First-principles data

* a-InGaZnO₄ at a low density of 5.53 g/cm³, H atom (neighbours Ga at 1.74 Å (which has 4 O), Zn at 1.83 Å (3 O), Zn at 2.14 Å (4 O); nearest O at 2.58 and 2.63 Å) at interstitial H (charge -1; as H on metal; nearest metals Ga at 1.7 Å, Zn at 1.8 Å, Zn at 2.1 Å, Zn at 3.3 Å and Ga at 3.7 Å): HSE06 on r²SCAN geometries (remark: such values missed their lab check, which had only other elements; a learned potential made the glass; usually not the lowest form at this charge; includes a lasting rearrangement of the glass) quadrupole coupling C_Q of ²H 0.051 MHz, field-gradient asymmetry η 0.40